First-principles data

Task: estimate the PBEsol result for InNiY (space group P$\bar{6}$2m).
Answer: formation energy per atom -0.55 eV per atom

Task: estimate the PET-OMat-S (machine-learned potential) result for CrZr$_5$N$_6$ (space group C2/m) (remark: not the ground state).
Answer: formation energy per atom -1.53 eV per atom

Q: What does HSE06 give for NiMo$_2$Ti (space group R$\bar{3}$m) (remark: doubtful: it includes the strain energy of another functional's geometry)?
A: The formation energy per atom is 0.37 eV per atom.

Q: What does r²SCAN+D3(BJ) give for VTi$_3$S$_3$Se$_5$ (space group P3m1) (remark: doubtful: it includes the strain energy of another functional's geometry)?
A: The formation energy per atom is -1.15 eV per atom.

Task: estimate the r2SCAN result for GaRuFe (space group Cm) (remark: not the ground state; doubtful: it includes the strain energy of another functional's geometry).
Answer: formation energy per atom -0.12 eV per atom

Task: estimate the PBEsol result for GdCo2Ge2 (space group I4/mmm).
Answer: formation energy per atom -0.68 eV per atom

Q: What does PBEsol give for AgCoLa$_2$ (space group P4/mmm)?
A: The formation energy per atom is -0.10 eV per atom.

Task: estimate the HSE06 result for BaSrScFeO6 (space group F-43m) (remark: not the ground state).
Answer: formation energy per atom -2.50 eV per atom

Task: estimate the rSCAN result for MnCu2Ga (space group F-43m) (remark: doubtful: it includes the strain energy of another functional's geometry).
Answer: formation energy per atom -0.12 eV per atom

Q: What does r2SCAN give for Sn$_2$MgSrO$_6$ (space group R3)?
A: The formation energy per atom is -2.38 eV per atom.

Q: What does PBEsol give for Zn2SnGeAs4 (space group Ama2)?
A: The formation energy per atom is -0.10 eV per atom.

Task: estimate the MS2 result for Zn$_2$PdMg$_4$ (space group R$\bar{3}$m) (remark: doubtful: it includes the strain energy of another functional's geometry).
Answer: formation energy per atom -0.21 eV per atom

Q: What does vdW-DF give for ReNi7 (space group P-6m2) (remark: doubtful: it includes the strain energy of another functional's geometry)?
A: The formation energy per atom is 0.08 eV per atom.

Q: What does optPBE-vdW give for Cu$_5$Co$_2$ (space group R$\bar{3}$m)?
A: The formation energy per atom is 0.03 eV per atom.

Q: What does PBEsol give for TlScF$_6$ (space group R$\bar{3}$)?
A: The formation energy per atom is -2.86 eV per atom.

Q: What does PET-OMat-S (machine-learned potential) give for In$_4$NaI$_5$ (space group R$\bar{3}$m)?
A: The formation energy per atom is -0.74 eV per atom.

Task: estimate the SevenNet-l3i5 (machine-learned potential) result for Cu$_5$Ni$_6$Ir (space group Immm).
Answer: formation energy per atom 0.05 eV per atom

Q: What does LDA give for AlSiGe$_2$C$_3$N (space group Pm) (remark: doubtful: it includes the strain energy of another functional's geometry)?
A: The formation energy per atom is -0.21 eV per atom.

Q: What does PBEsol give for HfCr4Al3 (space group P4/mmm)?
A: The formation energy per atom is 0.08 eV per atom.

Task: estimate the OFR2 result for InGeSb (space group Cm) (remark: doubtful: it includes the strain energy of another functional's geometry).
Answer: formation energy per atom 0.10 eV per atom

Task: estimate the SCAN result for Li8Cu (space group I4/mmm) (remark: doubtful: it includes the strain energy of another functional's geometry).
Answer: formation energy per atom 0.01 eV per atom

Task: estimate the rVV10 result for InAl$_3$P$_4$S$_{12}$Se$_4$ (space group P1) (remark: doubtful: it includes the strain energy of another functional's geometry).
Answer: formation energy per atom -0.55 eV per atom

Task: estimate the PBEsol result for PdCo4Ag (space group F-43m).
Answer: formation energy per atom 0.21 eV per atom

Q: What does PET-OMat-S (machine-learned potential) give for Ga$_5$NiMn$_4$ (space group P4/mmm)?
A: The formation energy per atom is -0.19 eV per atom.

Q: What does HSE06 give for a 2D form of GeBiSbSe$_4$?
A: The formation energy per atom is -0.25 eV per atom.

Q: What does r2SCAN give for CuYSi (space group P6$_3$/mmc)?
A: The formation energy per atom is -0.75 eV per atom.

Q: What does LDA give for Al$_3$ZnNb$_2$ (space group R$\bar{3}$m) (remark: doubtful: it includes the strain energy of another functional's geometry)?
A: The formation energy per atom is -0.34 eV per atom.

Task: estimate the SOGGA11 result for PtBaGe$_3$ (space group I4mm).
Answer: formation energy per atom -0.75 eV per atom

Task: estimate the r2SCAN result for NbPd2Al (space group P4/mmm).
Answer: formation energy per atom -0.63 eV per atom

Q: What does optPBE-vdW give for AlAu$_2$LaO$_4$ (space group C2/m)?
A: The formation energy per atom is -2.08 eV per atom.

Task: estimate the HSE06 result for ZnSc$_3$O (space group Cmcm).
Answer: formation energy per atom -1.43 eV per atom

Q: What does MS-PBEl give for TaW7 (space group P4/mmm)?
A: The formation energy per atom is -0.06 eV per atom.